Relaxed structures from a DFT study of these cases:
- a layer of atomic H on the Ru(10-10) surface; 14.4 H atoms/nm²
- subsurface interstitial H under the Ru(10-10) surface
- inward diffusion of H at the Ru(10-10) surface
- outward diffusion of H at the Ru(10-10) surface
- the transition state for diffusion of H into the Ru(10-10) surface

They can include metastable forms, forms that only their symmetry keeps from distorting, and reference structures, such as a clean host or a free molecule. Many lattices were held, and may come from another functional. Learned potentials proposed many of the starting structures, and made any amorphous part.

A slab (10 H and 60 Ru atoms), relaxed in rev-vdW-DF2 with the first 18 atoms held:
70
Lattice="8.127 0 0 0 8.5463 0 0 0 23.7" pbc="T T F"
Ru 1.355 1.068 5.5
Ru 4.064 1.068 5.5
Ru 6.772 1.068 5.5
Ru 1.355 5.341 5.5
Ru 4.064 5.341 5.5
Ru 6.772 5.341 5.5
Ru 0 3.205 6.282
Ru 2.709 3.205 6.282
Ru 5.418 3.205 6.282
Ru 0 7.478 6.282
Ru 2.709 7.478 6.282
Ru 5.418 7.478 6.282
Ru 0 1.068 7.846
Ru 2.709 1.068 7.846
Ru 5.418 1.068 7.846
Ru 0 5.341 7.846
Ru 2.709 5.341 7.846
Ru 5.418 5.341 7.846
Ru 1.354 3.205 8.595
Ru 4.063 3.205 8.598
Ru 6.773 3.205 8.596
Ru 1.355 7.478 8.594
Ru 4.063 7.478 8.595
Ru 6.773 7.478 8.597
Ru 1.354 1.069 10.177
Ru 4.063 1.068 10.179
Ru 6.772 1.072 10.18
Ru 1.354 5.343 10.179
Ru 4.064 5.343 10.181
Ru 6.771 5.339 10.183
Ru 2.708 3.206 10.964
Ru 5.419 3.203 10.962
Ru 8.126 3.206 10.968
Ru 0.005 7.48 10.962
Ru 2.708 7.48 10.964
Ru 5.414 7.483 10.962
Ru 0.004 1.069 12.549
Ru 2.708 1.061 12.55
Ru 5.42 1.069 12.549
Ru 5.419 5.36 12.528
Ru 0.009 5.343 12.55
Ru 2.703 5.35 12.552
Ru 1.36 3.204 13.303
Ru 4.037 3.19 13.285
Ru 6.796 3.19 13.302
Ru 1.351 7.481 13.309
Ru 4.066 7.484 13.302
Ru 6.777 7.483 13.277
H 5.428 4.276 14.181
Ru 6.778 1.063 14.849
Ru 1.357 1.061 14.851
Ru 4.056 1.057 14.851
Ru 1.357 5.351 14.857
Ru 4.022 5.383 14.88
Ru 6.809 5.378 14.872
Ru 0.004 3.203 15.621
Ru 0.02 7.491 15.632
Ru 2.707 7.488 15.615
Ru 5.404 7.486 15.636
Ru 2.696 3.2 15.666
Ru 5.417 3.172 15.658
H 6.77 0.016 16.424
H 1.304 2.141 16.435
H 4.122 2.127 16.445
H 1.303 4.269 16.437
H 4.111 4.264 16.431
H 6.787 6.408 16.438
H 6.776 3.171 16.834
H 1.366 7.53 16.829
H 4.056 7.532 16.827
